DFT results

surface-bound MoOI on (10-11)-oriented hexagonal MoSi₂ with silicon termination was studied in rev-vdW-DF2, where its r(Mo–O) within the adsorbate equals 2.09 Å.